Computed values

bixbyite indium oxide, substitutional Zn impurity at the In site paired with a substitutional N impurity at the O site (Zn$_\text{In}$–N$_\text{O}$), charge -1, spin 1/2, on the In site with 6 O at a mean 2.19 Å, about C1 symmetry, nucleus: In with 1 N at 2.16 Å and 5 O at 2.18 to 2.24 Å, 2.16 Å from the atom with the most spin | HSE06 hybrid DFT (remark: the isotropic part lacks core polarization) | isotropic ¹¹⁵In hyperfine coupling a: -197 MHz | axial ¹¹⁵In hyperfine coupling b (A∥ = a + 2b): -3.26 MHz
indium phosphide (InP), P antisite on the In site (P$_\text{In}$), charge +1, spin 1/2, about C3v symmetry, nucleus: In with 4 P at 2.56 to 2.57 Å, 10.51 Å from the atom with the most spin, mean of 3 alike | HSE06 hybrid DFT (remark: its structure isn't quite that of the measured centre; the isotropic part lacks core polarization) | isotropic ¹¹⁵In hyperfine coupling a: 23.3 MHz | axial ¹¹⁵In hyperfine coupling b (A∥ = a + 2b): 0.96 MHz